Computed values

crystal	space group	case	theory	remark	result
IrSi	Pnma	Ir-site Ta, chemical-potential range limited by precipitation of the pure elements or by vacancies forming spontaneously, without other compounds as competing phases	RPBE on r2SCAN geometries	not checked against measurements	defect formation energy of dissolved Ta, Ir-rich chemical potentials, bulk Ta reference 0.73 eV; defect formation energy of dissolved Ta, Si-rich chemical potentials, bulk Ta reference -0.59 eV
baddeleyite-type HfO2	-	O vacancy paired with Hf-site Ba, charge -3, spin 1/2, on the O site with 3 Hf at a mean 2.08 Å, about C1 symmetry, nucleus: Hf with 6 O at 2.02 to 2.32 Å, 3.25 Å from the atom with the most spin	HSE	-	net spin within the atom's Voronoi cell 0.037 electrons; PAW-sphere p spin population of the atom 0.002 electrons; d-orbital spin population in the atom's PAW sphere 0.008 electrons
GaAl3P4	P-43m	Al-site vanadium, atomically ordered alloy	HSE	this method missed its lab check on levels	FWHM at 300 K of the luminescence from hole capture by a centre of charge -1 0.25 eV
NF3 on the fully Si–Cl terminated Si(111) surface	-	molecular adsorption, coverage 0.87 nm⁻²	r2SCAN+rVV10	-	distortion energy of the surface on adsorption 0.00 eV; deformation energy of the adsorbate 0.00 eV; interaction energy between the distorted adsorbate and distorted surface -0.15 eV; nonlocal vdW term of the adsorption energy -0.10 eV; ZPE change on adsorption 0.01 eV; maximum adsorbate vibrational wavenumber (harmonic approximation) 1045 cm-1
HfZrO4	Pc	O-site N paired with Hf-site Ga, ferroelectric orthorhombic phase with alternating (001) planes of Hf and Zr, q = +2, at the O site neighboring 2 Hf at 2.12–2.24 Å and 2 Zr at 2.15–2.26 Å	r²SCAN	-	atoms-in-molecules (AIM) charge of one zirconium atom 3.7 Å from the defect's center 2.69 e; atoms-in-molecules (AIM) charge of one oxygen atom 4.8 Å from the defect's center -1.31 e; atoms-in-molecules (AIM) charge of one zirconium atom 5.5 Å from the defect's center 2.69 e
ZrSi2	Cmcm	freestanding 1.1-nm-thick (001)-oriented thin film, at 300 K, for charge transport in the [1-10] direction in a slab of 6 atomic planes	PBEsol + non-self-consistent spin-orbit coupling on rescaled r2SCAN geometries	not checked against measurements	ballistic Landauer conductance per unit width at μ − E_F = -0.2 eV 5.17 G₀/nm; ballistic Landauer conductance per unit width at μ − E_F = -0.1 eV 4.45 G₀/nm; ballistic Landauer conductance per unit width at μ − E_F = +0.1 eV 3.92 G₀/nm; ballistic Landauer conductance per unit width at μ − E_F = +0.2 eV 3.42 G₀/nm
γ-InSe:Zn (R3m) with 3.12% of In replaced by Zn (5.3 × 10^20 cm^-3)	-	bulk layered, fixed cell of the undoped crystal (r2SCAN+rVV10), periodic neutral dopants, lower-half site (along z) with 3 Se and 1 In nearest neighbors, 3m site, SOC excluded	TASK on r2SCAN+rVV10 geometries	not checked against measurements; another form is close in energy, and other methods may prefer it	Fermi level penetration into the valence band (rigid bands of the pure host, same hole density) 0.325 eV; rigid-band DOS at E_F of the host at the same p-type carrier concentration 2.8e+21 per eV per cm³
MeOH adsorbed on bare GaP(110)	-	coverage 0.80 per nm², intact	r2SCAN+rVV10	-	net atoms-in-molecules (Bader) charge on the adsorbate 0.01 e; change in vacuum level on adsorption -0.60 eV
amorphous gallium zinc oxide with an atomic Ga:Zn ratio of 1:1	-	Zn atom (bonded to 4 O; 4.00 Å from the defect) at interstitial H (charge -1; as H on metal; nearest metals Ga at 1.6 Å, Zn at 2.1 Å, Ga at 2.9 Å, Zn at 3.0 Å and Zn at 3.3 Å)	LAK on r2SCAN geometries	such values missed their lab check; a learned potential made the glass; usually not the lowest form at this charge	zinc-67 quadrupolar coupling C_Q 7.6 MHz
O transfer from adsorbed cyclo[CH(O)CHCH2CH2CHCH] to the Ir(100) surface to form adsorbed chd	-	chd: 1,3-cyclohexadiene	optB88-vdW//rev-vdW-DF2	not checked against measurements	reaction energy relative to isolated adsorbed species, without coadsorbate interactions -0.42 eV
AlN	-	H at an interstitial site paired with Al-site Sc, charge +1, atom: Al with 4 N at 1.85 to 1.96 Å, 2.0 Å from the defect	PBEsol ΔSCF on r2SCAN geometries	such values missed their lab check, which had only other elements	change in aluminum 2p binding energy from its perfect-crystal value 0.83 eV
the gas-phase protolysis Nb(OH)3F2 + H2O → Nb(OH)4F + HF	-	-	collision-limit rate theory on CCSD(T)//ωB97X-D3(BJ)	the same calculation in ωB97M-V missed its lab check on rates; no saddle was found, and the real rate may be far lower	base-10 logarithm of an upper limit to the limiting high-pressure rate constant k_∞ in cm³ molecule⁻¹ s⁻¹ at 100 °C -14.7; base-10 logarithm of an upper limit to the limiting high-pressure rate constant k_∞ in cm³ molecule⁻¹ s⁻¹ at 200 °C -13.6; base-10 logarithm of an upper limit to the limiting high-pressure rate constant k_∞ in cm³ molecule⁻¹ s⁻¹ at 300 °C -12.9; base-10 logarithm of an upper limit to the limiting high-pressure rate constant k_∞ in cm³ molecule⁻¹ s⁻¹ at 400 °C -12.4
V_O near an interface of ZrO2/SiO2/Si(001)	-	depth 0.1 Å into a-ZrO2 from the second SiO2–ZrO2 interface (interface 3), mixed 1 Si + 2 Zr coordination	HSE	one site in one model; one charge is only metastable; this method missed its lab check; includes rebonding	ΔQ = (Σ m_i ΔR_i²)^½ between charge states +1 and 0 9.0 amu^½ Å
an O vacancy with added 2 F near the interface of amorphous Al2O3 on SnO(001)	-	2.7 Å into the SnO from interface 1	HSE06+D3(BJ)	one site in one model; includes a wider rearrangement of the stack; a lower state of another sort isn't counted; its depth differs with its charge; not checked against measurements	binding energy (positive if bound) relative to 2 separate atoms of interstitial F 5.5 Å into the SnO (Fermi level at the VBM of SnO) 1.56 eV; binding energy (positive if bound) relative to 2 separate atoms of interstitial F 5.5 Å into the SnO (Fermi level at mid-gap of SnO) 2.05 eV; binding energy (positive if bound) relative to 2 separate atoms of interstitial F 5.5 Å into the SnO (Fermi level at the CBM of SnO) 2.27 eV
Ge	-	O at an interstitial site paired with substitutional N, at the measured lattice, charge -1, C1 symmetry, local vibrational mode: the highest of 4, an asymmetric Ge-O-Ge stretch	r²SCAN	-	ω_harm 832 cm-1; harmonic frequency calculated in the 64-atom host supercell with one k-point 843 cm-1; ¹⁸O-labelled mode wavenumber in the harmonic approximation (label replacing the ¹⁶O of the defect) 790 cm-1; harmonic wavenumber after ¹⁴N → ¹⁵N isotopic substitution at the defect N atom 832 cm-1
Si2H6 on EtCp-precovered (1.9 nm⁻²) Co/Si-terminated CoSi(100)	-	1.56 nm² surface supercell	optB88-vdW//rev-vdW-DF2	the same calculation in rev-vdW-DF2 missed its lab check on clean surfaces; it may split as it lands	adsorbate binding energy (negative = attractive) -2.25 eV